{"formula": "clean InP(110) surface", "case": "surface P atom (bonded to 2 F and N of the adsorbate; 0.8 Å above the adsorbate-free surface's top heavy atom) beside reacted NF3 (split into N (on In and P), 2 × F (on P) and F (on In)), coverage 0.68 × 10¹⁴ cm⁻²", "xc": "PBEsol ΔSCF on r²SCAN+rVV10 geometries", "remark": "its lab check passed, but had no case like this; other products may be lower", "core-level P 2p3/2 binding energy (from the vacuum level of the adsorbate-free surface, calibrated to one measured line) [eV]": 137.49, "core-level P 2p3/2 binding-energy shift (relative to the substrate's own line) [eV]": 3.98}